Relaxed structures from a DFT study of Si substituting for Sc at the coincidence interface of Al3Sc(111) with Si-terminated 3C-SiC(111)

They can include metastable forms and reference structures, such as a clean host or a free molecule. Learned potentials proposed many of the starting structures, and made any amorphous part.

A slab (Al72C52Sc23Si53, net moment 0.7 μB), relaxed in r2SCAN with the first 42 atoms held:
200
Lattice="11.5584 0 0 -5.7792 10.0099 0 0 0 35.03" pbc="T T F"
Si 0.038 0.011 13.966
Si 3.166 0.738 13.956
Si 6.247 1.494 13.966
Si 9.35 2.297 14.007
Si 0.934 3.042 13.97
Si 4.047 3.822 13.999
Si 7.133 4.646 13.97
Si -1.353 5.386 13.966
Si 1.764 6.127 13.999
Si 4.901 6.952 13.999
Si -3.546 7.731 13.956
Si -0.467 8.432 13.956
Si 2.645 9.213 13.97
C 1.39 1.29 14.541
C 4.519 2.018 14.539
C -3.136 5.917 14.541
C -0.034 6.62 14.539
C 6.227 8.263 14.539
C -2.209 8.97 14.476
C 0.899 9.693 14.541
C 9.83 0.523 14.655
C 7.574 2.768 14.655
C -0.912 3.6 14.655
C 2.263 4.312 14.652
C 5.369 5.163 14.652
C 3.079 7.427 14.652
Al 4.756 1.57 16.538
Al -0.542 6.639 16.538
Al 6.497 8.692 16.538
Al 1.865 1.313 16.568
Al 10.68 1.352 16.554
Al 7.867 1.618 16.554
Al -2.055 3.921 16.554
Sc 6.381 3.928 16.563
Sc 0.688 4.052 16.563
Al -3.393 6.317 16.568
Sc 3.642 8.921 16.563
Al 0.681 9.271 16.568
Al 3.391 4.073 16.657
Al 5.011 6.259 16.657
Al 2.309 6.569 16.657
Sc -2.209 8.97 16.673
Si 9.803 0.499 4.883
Si 11.52 0.005 6.524
Si 3.121 0.755 6.481
Si 6.239 1.523 6.482
Si 9.363 2.237 6.524
Si 0.905 3.073 6.483
Si 4.01 3.842 6.484
Si 7.136 4.595 6.486
Si -1.326 5.369 6.483
Si 1.79 6.157 6.483
Si 4.911 6.913 6.479
Si -3.544 7.69 6.481
Si -0.426 8.453 6.483
Si 2.729 9.268 6.523
C 3.137 7.447 7.05
C 1.331 1.273 7.051
C 4.455 2.043 7.058
C 7.585 2.791 7.06
C -0.88 3.562 7.052
C 2.234 4.363 7.066
C 5.356 5.114 7.062
C -3.103 5.89 7.063
C 0.011 6.659 7.064
C 6.227 8.214 7.052
C -2.207 8.974 7.058
C 0.923 9.74 7.051
C 9.798 0.5 7.265
Si 1.343 1.276 8.972
Si 4.459 2.04 8.965
Si 7.575 2.801 8.977
Si -0.878 3.578 8.974
Si 2.234 4.358 8.971
Si 5.35 5.117 8.969
Si -3.102 5.89 8.97
Si 0.011 6.662 8.97
Si 3.134 7.433 8.973
Si 6.237 8.205 8.972
Si -2.208 8.972 8.963
Si 0.912 9.738 8.973
Si 9.799 0.501 9.091
C 4.911 0.242 9.556
C 8.014 1.012 9.607
C -0.424 1.799 9.606
C 2.679 2.562 9.567
C 5.794 3.318 9.57
C 8.9 4.088 9.572
C 0.453 4.867 9.571
C 3.572 5.636 9.574
C 6.675 6.402 9.569
C -1.768 7.172 9.561
C 1.358 7.94 9.571
C 4.468 8.703 9.607
C -3.988 9.49 9.56
Si 4.91 0.235 11.46
Si 8.015 1.015 11.495
Si -0.426 1.799 11.494
Si 2.688 2.557 11.474
Si 5.794 3.311 11.475
Si 8.901 4.088 11.475
Si 0.446 4.871 11.476
Si 3.571 5.634 11.483
Si 6.678 6.408 11.475
Si -1.775 7.174 11.461
Si 1.348 7.937 11.476
Si 4.474 8.71 11.497
Si -3.982 9.493 11.462
C 3.135 0.768 12.046
C -3.556 7.69 12.047
C -0.426 8.445 12.047
C 0.019 0.009 12.07
C 6.25 1.515 12.07
C 9.35 2.299 12.102
C 0.899 3.088 12.084
C 4.022 3.842 12.088
C 7.118 4.591 12.076
C -1.341 5.369 12.064
C 1.793 6.138 12.09
C 4.898 6.915 12.099
C 2.7 9.225 12.084
Al 0.628 2.307 18.895
Sc 3.476 2.299 18.897
Al 6.431 2.31 18.889
Sc 9.351 2.298 18.922
Al 7.924 4.748 18.895
Al -0.737 4.821 18.887
Sc 6.507 7.219 18.896
Sc 0.73 7.384 18.896
Al 2.163 9.848 18.894
Al 5.022 9.771 18.888
Al 2.081 4.808 18.965
Al 5.035 4.756 18.964
Al -2.153 7.302 18.952
Al 3.602 7.339 18.964
Al -3.68 9.758 18.952
Al -0.788 9.852 18.952
Sc 0.67 0.623 21.251
Al 3.559 0.626 21.295
Sc 6.464 0.644 21.251
Al 9.355 0.621 21.281
Al -0.756 3.138 21.281
Al 2.106 3.135 21.282
Al 5.007 3.128 21.29
Al 7.9 3.133 21.281
Sc -2.194 5.626 21.251
Al 0.686 5.647 21.291
Sc 3.574 5.634 21.28
Al 6.47 5.613 21.281
Al -3.64 8.126 21.295
Al 5.028 8.128 21.292
Al -0.756 8.151 21.296
Al 2.143 8.154 21.282
Al -0.767 1.463 23.632
Al 2.12 1.46 23.646
Al 5.022 1.465 23.644
Al 7.911 1.469 23.631
Al -2.201 3.961 23.632
Al 3.573 3.962 23.649
Al -3.643 6.463 23.646
Al -0.76 6.465 23.643
Al 5.024 6.469 23.649
Al -5.097 8.973 23.644
Al 0.686 8.98 23.644
Sc 0.689 3.966 23.658
Sc 6.463 3.969 23.658
Al 2.127 6.473 23.65
Sc -2.205 8.971 23.68
Sc 3.573 8.968 23.659
Al 0.682 2.327 26.045
Sc 3.576 2.282 25.956
Al 6.467 2.327 26.042
Sc 9.354 2.298 25.983
Al -0.737 4.783 26.041
Al 7.886 4.784 26.044
Sc 0.672 7.31 25.957
Sc 6.478 7.311 25.957
Al 2.156 9.793 26.044
Al 4.993 9.795 26.042
Al 2.16 4.816 26.134
Al 4.992 4.817 26.133
Al -2.204 7.33 26.065
Al 3.574 7.271 26.135
Al -3.627 9.792 26.064
Al -0.784 9.792 26.066
Sc 0.677 0.634 28.346
Sc 6.472 0.636 28.348
Sc -2.203 5.625 28.346
Al 2.069 3.14 28.375
Al 5.08 3.142 28.372
Al 0.665 5.573 28.373
Al 6.49 5.58 28.373
Al 2.167 8.188 28.373
Al 4.981 8.186 28.373
Al 9.355 0.603 28.529
Al -0.736 3.144 28.528
Al 7.887 3.148 28.527
Al 3.574 0.642 28.555
Al -3.658 8.13 28.552
Al -0.749 8.133 28.555

A slab (Al72C52Sc23Si53, net moment 1 μB), relaxed in r2SCAN with the first 42 atoms held:
200
Lattice="11.5584 0 0 -5.7792 10.0099 0 0 0 35.03" pbc="T T F"
Si 0.038 0.011 13.966
Si 3.166 0.738 13.956
Si 6.247 1.494 13.966
Si 9.35 2.297 14.007
Si 0.934 3.042 13.97
Si 4.047 3.822 13.999
Si 7.133 4.646 13.97
Si -1.353 5.386 13.966
Si 1.764 6.127 13.999
Si 4.901 6.952 13.999
Si -3.546 7.731 13.956
Si -0.467 8.432 13.956
Si 2.645 9.213 13.97
C 1.39 1.29 14.541
C 4.519 2.018 14.539
C -3.136 5.917 14.541
C -0.034 6.62 14.539
C 6.227 8.263 14.539
C -2.209 8.97 14.476
C 0.899 9.693 14.541
C 9.83 0.523 14.655
C 7.574 2.768 14.655
C -0.912 3.6 14.655
C 2.263 4.312 14.652
C 5.369 5.163 14.652
C 3.079 7.427 14.652
Al 4.756 1.57 16.538
Al -0.542 6.639 16.538
Al 6.497 8.692 16.538
Al 1.865 1.313 16.568
Al 10.68 1.352 16.554
Al 7.867 1.618 16.554
Al -2.055 3.921 16.554
Sc 6.381 3.928 16.563
Sc 0.688 4.052 16.563
Al -3.393 6.317 16.568
Sc 3.642 8.921 16.563
Al 0.681 9.271 16.568
Al 3.391 4.073 16.657
Al 5.011 6.259 16.657
Al 2.309 6.569 16.657
Sc -2.209 8.97 16.673
Si 3.124 0.758 6.498
Si 6.238 1.525 6.497
Si 9.356 2.296 6.506
Si 0.903 3.071 6.503
Si 4.009 3.841 6.501
Si 7.128 4.599 6.502
Si -1.32 5.377 6.503
Si 1.789 6.153 6.501
Si 4.908 6.91 6.501
Si -3.543 7.683 6.499
Si -0.434 8.456 6.501
Si 2.686 9.226 6.498
Si -5.762 9.995 6.502
C 9.798 0.501 7.078
C 1.346 1.277 7.077
C 4.457 2.045 7.073
C 7.576 2.803 7.077
C -0.875 3.586 7.081
C 2.233 4.359 7.08
C 5.352 5.114 7.08
C -3.101 5.888 7.077
C 0.011 6.665 7.079
C 3.132 7.429 7.077
C 6.238 8.199 7.076
C -2.212 8.973 7.072
C 0.904 9.736 7.073
Si 9.799 0.502 8.98
Si 1.347 1.278 8.979
Si 4.459 2.041 8.976
Si 7.573 2.804 8.979
Si -0.878 3.586 8.982
Si 2.235 4.358 8.983
Si 5.348 5.115 8.982
Si -3.103 5.889 8.979
Si 0.012 6.664 8.98
Si 3.133 7.429 8.981
Si 6.239 8.201 8.978
Si -2.21 8.972 8.973
Si 0.907 9.736 8.976
C 4.908 0.243 9.569
C 8.023 1.009 9.582
C -0.432 1.793 9.583
C 2.68 2.564 9.582
C 5.793 3.318 9.584
C 8.898 4.089 9.583
C 0.456 4.87 9.586
C 3.573 5.633 9.59
C 6.675 6.399 9.584
C -1.769 7.172 9.572
C 1.357 7.94 9.583
C 4.465 8.714 9.584
C -3.988 9.489 9.571
Si 4.91 0.235 11.464
Si 8.025 1.012 11.477
Si -0.434 1.792 11.477
Si 2.688 2.557 11.479
Si 5.795 3.31 11.48
Si 8.9 4.087 11.477
Si 0.447 4.87 11.481
Si 3.571 5.634 11.489
Si 6.677 6.408 11.48
Si -1.775 7.174 11.465
Si 1.348 7.937 11.479
Si 4.471 8.721 11.48
Si -3.982 9.493 11.465
C 0.017 0.01 12.07
C 3.135 0.768 12.054
C 6.256 1.513 12.07
C 9.35 2.297 12.102
C 0.894 3.084 12.084
C 4.023 3.842 12.098
C 7.117 4.591 12.084
C -1.341 5.369 12.07
C 1.794 6.138 12.099
C 4.897 6.921 12.099
C -3.556 7.69 12.055
C -0.425 8.444 12.054
C 2.701 9.227 12.084
Al 0.627 2.309 18.897
Sc 3.476 2.299 18.895
Al 6.431 2.31 18.887
Sc 9.352 2.297 18.925
Al 7.926 4.747 18.892
Al -0.736 4.82 18.888
Sc 6.508 7.22 18.894
Sc 0.731 7.383 18.896
Al 2.165 9.846 18.894
Al 5.021 9.772 18.89
Al 2.08 4.808 18.966
Al 5.035 4.756 18.962
Al -2.152 7.302 18.953
Al 3.601 7.34 18.965
Al -3.681 9.76 18.952
Al -0.787 9.851 18.952
Sc 0.668 0.624 21.255
Al 3.557 0.625 21.293
Sc 6.468 0.644 21.252
Al 9.356 0.621 21.283
Al -0.756 3.138 21.283
Al 2.106 3.139 21.283
Al 5.005 3.128 21.284
Al 7.907 3.13 21.277
Sc -2.192 5.624 21.252
Al 0.687 5.648 21.296
Sc 3.572 5.635 21.287
Al 6.469 5.614 21.274
Al -3.639 8.128 21.293
Al 5.024 8.128 21.292
Al -0.754 8.15 21.299
Al 2.142 8.152 21.287
Al -0.771 1.466 23.648
Al 2.113 1.469 23.641
Al 5.024 1.466 23.635
Al 7.915 1.468 23.646
Al -2.198 3.958 23.647
Sc 6.472 3.963 23.627
Al -3.643 6.461 23.634
Al 5.021 6.455 23.649
Al -5.108 8.976 23.639
Sc 0.689 3.975 23.664
Al 3.583 3.971 23.651
Al -0.757 6.469 23.652
Al 2.13 6.47 23.673
Sc -2.214 8.976 23.685
Al 0.685 8.975 23.651
Sc 3.568 8.964 23.663
Sc 3.572 2.271 25.937
Sc 6.486 7.319 25.934
Al 6.458 2.326 26.021
Sc 9.356 2.298 26.022
Al 7.884 4.792 26.022
Sc 0.657 7.32 25.98
Al 4.986 9.793 26.048
Al 0.68 2.336 26.053
Al -0.738 4.793 26.055
Al 2.167 4.801 26.125
Al 5.015 4.805 26.084
Al -2.209 7.33 26.06
Al 3.59 7.274 26.121
Al -3.647 9.803 26.074
Al -0.784 9.798 26.061
Al 2.147 9.791 26.057
Sc 6.437 0.655 28.343
Al 5.012 3.196 28.342
Sc -2.234 5.646 28.342
Al 6.414 5.612 28.338
Sc 0.65 0.648 28.367
Al 2.116 3.177 28.386
Si 3.128 5.896 28.4
Al 4.969 8.126 28.38
Al 9.327 0.584 28.527
Al 3.549 0.663 28.54
Al -0.733 3.176 28.527
Al 7.833 3.181 28.525
Al 0.585 5.657 28.497
Al -3.69 8.141 28.538
Al -0.812 8.171 28.543
Al 2.056 8.217 28.497

A slab (Al72C52Sc23Si53, net moment 1 μB), relaxed in r2SCAN with the first 42 atoms held:
200
Lattice="11.5584 0 0 -5.7792 10.0099 0 0 0 35.03" pbc="T T F"
Si 0.038 0.011 13.966
Si 3.166 0.738 13.956
Si 6.247 1.494 13.966
Si 9.35 2.297 14.007
Si 0.934 3.042 13.97
Si 4.047 3.822 13.999
Si 7.133 4.646 13.97
Si -1.353 5.386 13.966
Si 1.764 6.127 13.999
Si 4.901 6.952 13.999
Si -3.546 7.731 13.956
Si -0.467 8.432 13.956
Si 2.645 9.213 13.97
C 1.39 1.29 14.541
C 4.519 2.018 14.539
C -3.136 5.917 14.541
C -0.034 6.62 14.539
C 6.227 8.263 14.539
C -2.209 8.97 14.476
C 0.899 9.693 14.541
C 9.83 0.523 14.655
C 7.574 2.768 14.655
C -0.912 3.6 14.655
C 2.263 4.312 14.652
C 5.369 5.163 14.652
C 3.079 7.427 14.652
Al 4.756 1.57 16.538
Al -0.542 6.639 16.538
Al 6.497 8.692 16.538
Al 1.865 1.313 16.568
Al 10.68 1.352 16.554
Al 7.867 1.618 16.554
Al -2.055 3.921 16.554
Sc 6.381 3.928 16.563
Sc 0.688 4.052 16.563
Al -3.393 6.317 16.568
Sc 3.642 8.921 16.563
Al 0.681 9.271 16.568
Al 3.391 4.073 16.657
Al 5.011 6.259 16.657
Al 2.309 6.569 16.657
Sc -2.209 8.97 16.673
Si 3.124 0.758 6.498
Si 6.238 1.525 6.497
Si 9.356 2.296 6.506
Si 0.903 3.071 6.503
Si 4.009 3.841 6.501
Si 7.128 4.599 6.502
Si -1.32 5.377 6.503
Si 1.789 6.153 6.501
Si 4.908 6.91 6.501
Si -3.543 7.683 6.499
Si -0.434 8.456 6.501
Si 2.686 9.226 6.498
Si -5.762 9.995 6.501
C 9.798 0.501 7.078
C 1.346 1.277 7.077
C 4.457 2.045 7.073
C 7.576 2.803 7.077
C -0.875 3.586 7.081
C 2.233 4.359 7.08
C 5.352 5.114 7.079
C -3.101 5.888 7.077
C 0.011 6.665 7.079
C 3.132 7.429 7.077
C 6.238 8.199 7.076
C -2.212 8.973 7.072
C 0.904 9.736 7.073
Si 9.798 0.502 8.98
Si 1.347 1.278 8.979
Si 4.459 2.041 8.976
Si 7.573 2.804 8.979
Si -0.878 3.586 8.982
Si 2.235 4.358 8.983
Si 5.348 5.115 8.982
Si -3.103 5.889 8.979
Si 0.012 6.664 8.98
Si 3.133 7.429 8.98
Si 6.239 8.201 8.978
Si -2.21 8.972 8.973
Si 0.907 9.736 8.976
C 4.908 0.243 9.569
C 8.023 1.009 9.582
C -0.432 1.793 9.583
C 2.68 2.564 9.582
C 5.793 3.318 9.584
C 8.898 4.089 9.583
C 0.456 4.87 9.586
C 3.573 5.633 9.59
C 6.675 6.399 9.584
C -1.769 7.172 9.572
C 1.357 7.94 9.583
C 4.465 8.714 9.584
C -3.988 9.489 9.571
Si 4.91 0.235 11.464
Si 8.024 1.012 11.477
Si -0.434 1.792 11.477
Si 2.688 2.557 11.479
Si 5.795 3.31 11.48
Si 8.9 4.087 11.477
Si 0.447 4.87 11.481
Si 3.571 5.634 11.489
Si 6.677 6.408 11.48
Si -1.775 7.173 11.465
Si 1.348 7.937 11.479
Si 4.471 8.721 11.48
Si -3.982 9.493 11.465
C 0.017 0.01 12.07
C 3.135 0.768 12.054
C 6.256 1.513 12.07
C 9.35 2.297 12.102
C 0.894 3.084 12.084
C 4.023 3.842 12.098
C 7.117 4.591 12.084
C -1.341 5.369 12.07
C 1.794 6.138 12.099
C 4.896 6.921 12.099
C -3.556 7.69 12.055
C -0.426 8.444 12.054
C 2.701 9.227 12.084
Al 0.628 2.309 18.895
Sc 3.477 2.301 18.897
Al 6.431 2.31 18.889
Sc 9.351 2.298 18.925
Al 7.924 4.746 18.896
Al -0.736 4.82 18.89
Sc 6.508 7.219 18.894
Sc 0.729 7.383 18.894
Al 2.163 9.848 18.892
Al 5.022 9.772 18.886
Al 2.08 4.807 18.966
Al 5.035 4.754 18.965
Al -2.154 7.3 18.953
Al 3.601 7.339 18.962
Al -3.679 9.76 18.951
Al -0.788 9.853 18.952
Sc 0.669 0.625 21.252
Al 3.558 0.626 21.298
Sc 6.466 0.647 21.252
Al 9.356 0.629 21.277
Al -0.756 3.138 21.283
Al 2.108 3.135 21.286
Al 5.006 3.128 21.295
Al 7.899 3.134 21.282
Sc -2.194 5.624 21.254
Al 0.689 5.644 21.292
Sc 3.573 5.632 21.287
Al 6.467 5.61 21.282
Al -3.638 8.125 21.293
Al 5.028 8.127 21.284
Al -0.757 8.15 21.294
Al 2.143 8.152 21.275
Al -0.768 1.466 23.646
Al 7.912 1.473 23.646
Al -2.202 3.956 23.647
Al -3.647 6.452 23.641
Al -0.756 6.453 23.64
Al 5.011 6.471 23.649
Al -5.099 8.974 23.633
Al 0.688 8.98 23.634
Sc 3.575 8.979 23.628
Al 2.125 1.46 23.652
Al 5.017 1.464 23.652
Sc 0.696 3.963 23.664
Al 3.574 3.966 23.672
Sc 6.455 3.966 23.662
Al 2.139 6.476 23.651
Sc -2.205 8.96 23.684
Sc 0.66 7.313 25.938
Sc 6.49 7.312 25.935
Sc 3.574 2.264 25.977
Sc 9.352 2.298 26.021
Al -0.731 4.775 26.049
Al 2.15 9.786 26.023
Al 4.996 9.786 26.02
Al 0.687 2.319 26.057
Al 6.458 2.32 26.054
Al 2.149 4.828 26.117
Al 5.001 4.83 26.122
Al 7.881 4.778 26.05
Al -2.204 7.305 26.074
Al 3.573 7.296 26.085
Al -3.629 9.786 26.058
Al -0.779 9.788 26.06
Sc 0.678 0.591 28.341
Sc 6.47 0.597 28.343
Al 2.181 8.102 28.343
Al 4.97 8.098 28.336
Si 3.555 5.115 28.396
Sc -2.198 5.594 28.367
Al 0.728 5.593 28.387
Al 6.436 5.601 28.382
Al 9.355 0.539 28.526
Al 3.574 0.566 28.54
Al 2.098 3.02 28.494
Al 5.048 3.035 28.49
Al -0.706 3.125 28.527
Al 7.855 3.136 28.525
Al -3.661 8.094 28.54
Al -0.743 8.1 28.539

A slab (Al72C52Sc23Si53, net moment 1 μB), relaxed in r2SCAN with the first 42 atoms held:
200
Lattice="11.5584 0 0 -5.7792 10.0099 0 0 0 35.03" pbc="T T F"
Si 0.038 0.011 13.966
Si 3.166 0.738 13.956
Si 6.247 1.494 13.966
Si 9.35 2.297 14.007
Si 0.934 3.042 13.97
Si 4.047 3.822 13.999
Si 7.133 4.646 13.97
Si -1.353 5.386 13.966
Si 1.764 6.127 13.999
Si 4.901 6.952 13.999
Si -3.546 7.731 13.956
Si -0.467 8.432 13.956
Si 2.645 9.213 13.97
C 1.39 1.29 14.541
C 4.519 2.018 14.539
C -3.136 5.917 14.541
C -0.034 6.62 14.539
C 6.227 8.263 14.539
C -2.209 8.97 14.476
C 0.899 9.693 14.541
C 9.83 0.523 14.655
C 7.574 2.768 14.655
C -0.912 3.6 14.655
C 2.263 4.312 14.652
C 5.369 5.163 14.652
C 3.079 7.427 14.652
Al 4.756 1.57 16.538
Al -0.542 6.639 16.538
Al 6.497 8.692 16.538
Al 1.865 1.313 16.568
Al 10.68 1.352 16.554
Al 7.867 1.618 16.554
Al -2.055 3.921 16.554
Sc 6.381 3.928 16.563
Sc 0.688 4.052 16.563
Al -3.393 6.317 16.568
Sc 3.642 8.921 16.563
Al 0.681 9.271 16.568
Al 3.391 4.073 16.657
Al 5.011 6.259 16.657
Al 2.309 6.569 16.657
Sc -2.209 8.97 16.673
Si 3.124 0.758 6.498
Si 6.238 1.525 6.497
Si 9.356 2.296 6.506
Si 0.903 3.071 6.503
Si 4.009 3.841 6.501
Si 7.128 4.599 6.502
Si -1.32 5.377 6.503
Si 1.789 6.153 6.501
Si 4.908 6.91 6.501
Si -3.543 7.683 6.499
Si -0.434 8.456 6.501
Si 2.686 9.226 6.498
Si -5.762 9.995 6.501
C 9.798 0.501 7.078
C 1.346 1.277 7.077
C 4.457 2.045 7.073
C 7.576 2.803 7.077
C -0.875 3.586 7.081
C 2.233 4.359 7.08
C 5.352 5.114 7.079
C -3.101 5.888 7.077
C 0.011 6.665 7.079
C 3.132 7.429 7.077
C 6.238 8.199 7.076
C -2.212 8.973 7.072
C 0.904 9.736 7.073
Si 9.799 0.502 8.98
Si 1.347 1.277 8.979
Si 4.459 2.041 8.976
Si 7.573 2.804 8.979
Si -0.878 3.586 8.982
Si 2.235 4.358 8.983
Si 5.348 5.115 8.982
Si -3.103 5.889 8.979
Si 0.012 6.664 8.98
Si 3.133 7.429 8.98
Si 6.239 8.201 8.978
Si -2.21 8.972 8.973
Si 0.907 9.736 8.976
C 4.908 0.243 9.569
C 8.023 1.008 9.582
C -0.432 1.793 9.583
C 2.68 2.564 9.582
C 5.793 3.318 9.584
C 8.898 4.089 9.583
C 0.456 4.87 9.586
C 3.573 5.633 9.59
C 6.675 6.399 9.584
C -1.769 7.172 9.571
C 1.357 7.94 9.583
C 4.465 8.714 9.584
C -3.988 9.489 9.571
Si 4.91 0.235 11.464
Si 8.025 1.012 11.477
Si -0.434 1.792 11.477
Si 2.688 2.557 11.479
Si 5.795 3.309 11.48
Si 8.9 4.087 11.478
Si 0.447 4.87 11.481
Si 3.572 5.634 11.489
Si 6.677 6.408 11.48
Si -1.775 7.173 11.465
Si 1.348 7.937 11.479
Si 4.471 8.721 11.48
Si -3.982 9.493 11.465
C 0.017 0.01 12.07
C 3.135 0.768 12.054
C 6.256 1.513 12.07
C 9.35 2.297 12.102
C 0.894 3.083 12.084
C 4.023 3.842 12.098
C 7.117 4.591 12.084
C -1.341 5.369 12.07
C 1.794 6.138 12.099
C 4.897 6.921 12.099
C -3.556 7.689 12.055
C -0.425 8.444 12.054
C 2.701 9.226 12.084
Al 0.628 2.306 18.893
Sc 3.475 2.299 18.898
Al 6.43 2.308 18.886
Sc 9.351 2.296 18.925
Al 7.924 4.746 18.892
Al -0.736 4.821 18.887
Sc 6.505 7.217 18.897
Sc 0.728 7.38 18.915
Al 2.161 9.841 18.893
Al 5.02 9.771 18.887
Al 2.075 4.806 18.961
Al 5.035 4.754 18.959
Al -2.153 7.301 18.952
Al 3.596 7.343 18.962
Al -3.682 9.758 18.952
Al -0.785 9.848 18.95
Sc 6.465 0.643 21.238
Sc -2.196 5.622 21.239
Sc 0.667 0.622 21.264
Al 3.565 0.625 21.289
Al 9.347 0.621 21.279
Al -0.762 3.142 21.28
Al 2.11 3.141 21.279
Al 5.007 3.126 21.289
Al 7.898 3.132 21.28
Al 0.684 5.649 21.312
Sc 3.571 5.634 21.257
Al 6.468 5.61 21.28
Al -3.639 8.117 21.289
Al -0.754 8.148 21.313
Al 5.022 8.12 21.288
Al 2.14 8.15 21.3
Al 5.024 1.45 23.646
Al -0.773 1.464 23.649
Al 7.9 1.453 23.641
Sc 0.682 3.94 23.637
Al -2.196 3.975 23.641
Al 3.564 3.975 23.645
Al -3.631 6.465 23.648
Al 5.006 6.466 23.643
Sc -2.224 8.98 23.646
Sc 3.592 8.983 23.635
Al 2.132 1.462 23.653
Sc 6.464 3.964 23.663
Al -0.717 6.492 23.729
Al 2.08 6.5 23.731
Al 0.682 8.923 23.728
Al -5.096 8.957 23.651
Sc 3.574 2.297 25.972
Al 6.462 2.312 26.05
Sc 9.351 2.295 25.974
Al 0.681 2.355 26.047
Al -0.712 4.844 26.037
Al 2.079 4.842 26.035
Al 5.035 4.788 26.049
Al -2.135 7.316 26.039
Al 3.512 7.324 26.034
Sc 6.462 7.299 25.973
Al -0.738 9.732 26.04
Al 2.113 9.736 26.039
Al -3.596 9.77 26.049
Al 4.969 9.776 26.044
Al 7.892 4.79 26.053
Si 0.732 7.279 26.329
Sc 0.688 0.627 28.304
Sc 6.467 0.651 28.361
Sc -2.225 5.619 28.361
Sc 3.592 5.623 28.354
Al 3.588 0.605 28.477
Al 9.349 0.602 28.475
Al -0.741 3.148 28.473
Al 2.115 3.147 28.479
Al 5.037 3.139 28.494
Al 7.891 3.142 28.491
Al 0.687 5.635 28.522
Al 6.463 5.614 28.495
Al -3.623 8.136 28.472
Al -0.747 8.128 28.505
Al 2.129 8.134 28.528
Al 4.996 8.141 28.476
